Calculated properties

Calculations on Cu3Ir (P-6m2, #187) with HSE (remark: doubtful) yield a Fermi velocity averaged over the Fermi surface of 7.529 10⁵ m/s.
Calculations on Bi2TlO4F (C2/m) with TASK yield an electron effective mass of 0.64 m_e.
Calculations on Ag4BiCu4Sb3 (P-43m, #215) with HSE yield a V/N of 20.1 Å³/atom.
Calculations on Ca4IrLa4Ru (I4/mmm, #139) with PET-OMAD-S (machine-learned potential) yield a Debye temperature from elastic wave velocities of 170.6 K.
Calculations on Ba2HgO3 (R-3m, #166) with r²SCAN yield a lowest Γ-point phonon frequency excluding acoustic modes (imaginary reported as negative) of 48.24 1/cm, a directionally averaged lattice thermal conductivity κ_L at 300 K of 2.473 W m-1 K-1, a κ_L (⊥ c, 300 K) of 2.210 W m-1 K-1, a phonon thermal conductivity along the c-axis at 300 K of 2.997 W m-1 K-1 and a lattice thermal conductivity (κ_xx + κ_yy + κ_zz)/3 at 300 K with one isotope per element of 2.478 W m-1 K-1.
With r2SCAN-L, we obtain for AlCoHfIr (F-43m, #216) a total magnetic moment per atom of 0.25 μB/atom.
With GGA-PBEsol, we obtain for Lu2PtAg (P4/mmm) a V/N of 20.4 Å³/atom.
Calculations on CoLaO6Po (P312, #149) with r²SCAN yield a calculated VBM–CBM gap of 1.27 eV.
Calculations on Cu2CdGeS3Te (Cm) with r²SCAN yield a hole effective mass m_h* harmonically averaged over directions of 0.331 m_e.
Calculations on Li2Rb2Te4Zr (C222, #21) with WC yield an electron effective mass of 0.96 m_e.
Calculations on TaTiGe (P-62m) (on the lattice of ZrTiGe) with GGA-PBEsol (remark: doubtful) yield a room-temperature resistivity of 194.8 μΩ cm.
With GGA-PBEsol, we obtain for ordered Mg0.2Zn0.6Cd0.2Te (P1, #1) a volumetric mass density of 5.352 g cm⁻³, a mean nearest-neighbour (NN) spacing of 2.663 Å, a length of lattice vector a of 6.233 Å, a b-axis length of 7.593 Å, a cell parameter along the c axis of 7.643 Å and an average distance from Zn to its 4 nearest neighbors of 2.635 Å.